Simulation summary

LiSrGa [I4/mmm] | r2SCAN meta-GGA | spectral reflectance R(λ) at 450 nm 54 % | spectral reflectance R(λ) at 550 nm 52 % | spectral reflectance R(λ) at 633 nm 55 % | spectral reflectance R(λ) at 650 nm 56 %
monoclinic BiCaO₃ [C2/m, No. 12] | r2SCAN meta-GGA | electron density-of-states effective mass 0.49 m0 | 300 K effective density of conduction-band states N_C 8.7e+18 cm^-3 | spacing of the two lowest CBs 3.40 eV | hole effective mass m_h* 1.1 m0 | m*_DOS,h 2.0 m0 | VB effective density of states at 300 K 7.3e+19 cm^-3
Ag2CuPtO4 [P2/m] | r2SCAN meta-GGA | magnitude of the Cu spin magnetic moment with spin-orbit coupling 0.54 μ_B
monoclinic Pt₅Pd₅Nb₂ [C2/m, No. 12] | r2SCAN meta-GGA | DOS at E_F 0.49 per eV per atom
Ni(NO3)2 [Pa-3] | r²SCAN+U | average volume of nickel atoms by Bader partitioning 9.4 Å3 | average volume of nitrogen atoms by Bader partitioning 5.6 Å3 | average volume of oxygen atoms by Bader partitioning 12.9 Å3
monoclinic Li₆NBr₃ [P2₁/c, No. 14] | HSE06 hybrid DFT | calculated minimum direct band gap 3.48 eV | calculated band-gap energy (incl. SOC) 3.48 eV
HfTiMoNi [F-43m] | r2SCAN meta-GGA | E_f -0.23 eV/atom
orthorhombic CoNb [Pnma, No. 62] | r2SCAN meta-GGA | volume 14.3 Å³/atom